First-principles data

Formula  Symmetry  Method  Remark  Magnetization M [μB/atom]
BeMnO<sub>2</sub>  I-42d, #122  RS-DDH  not the ground state  1.25